| compound | space group | case | method | remark | result |
|---|---|---|---|---|---|
| Si2N2O in the amorphous state | - | reaction Si-O + H2 → Si-H + H-O of one molecule with one Si-O bond, one bond chosen for a low TS, 1.64 Å long, coordination 1 O + 3 N at the attacked Si and 2 Si at the leaving O, angle at that O 115° | PBE0-D3(BJ) on r²SCAN+rVV10 geometries | a learned potential made the glass; the attacked bond doesn't fully break | calculated gap of the cell at Γ (at the transition state) 5.45 eV; calculated gap of the cell at Γ (in the product) 5.48 eV |
| (101) surface of α-cristobalite SiO2 with a single-silanol density of 4.9 nm⁻² | - | surface O atom (bonded to Si, and to In of the adsorbate; 0.4 Å below the adsorbate-free surface's top heavy atom) beside the adsorbed product of the step In-O-H* + HfCl4 → In-O-HfCl3* + HCl (earlier: InMe3 binds at O-H and loses Me as CH4, then H2O replaces the grafted group's Me with OH, releasing CH4 (twice)), adsorbed at a surface density of 0.61 × 10¹⁴ per cm² | r²SCAN+rVV10 | the product may have lower forms | bond length O-Si 1.59 Å; bond length O-In (to the adsorbate) 1.99 Å |
| CaCu5-type Cu5Y | P6/mmm | - | LAK | not checked against measurements | Fermi surface area summed over both spins 31.8 Å⁻²; mean Fermi velocity 7.13 ×10⁵ m/s; density of states at the Fermi level 0.436 states/(eV atom) |
| the reaction MoCl5* → MoCl4* + Cl* on Mo(110) precovered with 5.3 H per nm² | - | 1.12 nm² cell | optB88-vdW//rev-vdW-DF2 | the same calculation in rev-vdW-DF2 missed its lab check on clean surfaces' barriers; further bonds break past the saddle; the top lies below the separated reactants or products | energy of the transition state relative to the gas-phase reactant -6.27 eV |
| gas-phase dissociative electron attachment e⁻ + Ge(OH)(dmap) → Ge(OH) + dmap⁻ | - | dmap: 1-dimethylamino-2-propoxo | PBE0-D3(BJ)//ωB97X-D3(BJ) | not checked against measurements | thermochemical threshold energy at 0 K 2.61 eV |
| amorphous InGaZnO4 of low density (5.24 g/cm³) | - | O atom (bonded to 1 In, 1 Ga and 1 Zn; 3.02 Å from the defect) at an O vacancy holding one H (charge -1; as H on metal; the missing O was bonded to 1 Ga and 2 Zn; nearest metals Zn at 1.6 Å, Ga at 1.7 Å, Zn at 2.1 Å, Zn at 2.8 Å and Zn at 3.7 Å) | r²SCAN | such values missed their lab check; a learned potential made the glass; it may ionize in a larger cell; metals trap two of the electrons, and in HSE06 such forms are almost never as stable as charge +1 | quadrupole coupling C_Q of ¹⁷O 5.30 MHz; field-gradient asymmetry η 0.29 |
| atomic Cl adsorbed on Si-terminated IrSi(011) (axes b < a < c) | - | - | RPBE//rev-vdW-DF2 | the same calculation in rev-vdW-DF2 missed its lab check on binding energies | harmonic free energy of adsorption at 10 Pa (200 °C) -2.31 eV; harmonic free energy of adsorption at 10 Pa (300 °C) -2.11 eV; harmonic free energy of adsorption at 10 Pa (400 °C) -1.91 eV |
| surface reaction CH3O* → CH3* + O* on the Si-terminated PtSi(011) surface (axes b < a < c) | - | - | harmonic transition-state theory on RPBE//rev-vdW-DF2 | the surface itself rearranges | log10 of the backward rate constant in s⁻¹ (300 °C, per site at unit coverages) -10.7 |
| rocksalt SrO/BaO (110) superlattice | - | 2 and 2 cation planes in turn, stress-free, space group Pmmn, pseudocubic axes a ≤ b, single domain at 0 K and fixed strain | r²SCAN+rVV10 with PBEsol's Born charges and ε∞ | not checked against measurements | mean static permittivity 31.5; static permittivity normal to the layers 27.2; static permittivity along a 31.6; static permittivity along b 31.6; static permittivity along c 31.2 |
| reaction Ru(acac)3(g) + 3/2 SiH4(g) → Ru(s) + 3/2 SiH3OC(CH3)(CHC(CH3)(O))(g) + 3 C2H4(g) + 3/2 CO2(g) | - | acac: acetylacetonate | ωB97M(2) with measured sublimation enthalpies | the same calculation in ωB97M-V missed its lab check | reaction enthalpy at 298 K 0.37 eV |
| an adlayer of atomic I on W(110) | - | 1.14 nm² cell | optB88-vdW//rev-vdW-DF2 | - | mean formation energy per adsorbate (6.1 per nm², against I2(g)) -2.26 eV; mean formation energy per adsorbate (7.0 per nm², against I2(g)) -2.16 eV; mean formation energy per adsorbate (7.9 per nm², against I2(g)) -1.93 eV |
| aniline adsorbed on fluorinated anatase TiO2(101), with 5.2 terminal F and 5.2 bridging F per nm² | - | 0.86 intact molecules per nm² | r²SCAN+rVV10 | the gap nearly closes, so it's sensitive to the cell and method | shortest hydrogen bond (N-H···F, from the adsorbate's H to the acceptor) 1.97 Å; largest change in C-N bond length on adsorption -0.048 Å; largest change in C-C bond length on adsorption 0.019 Å |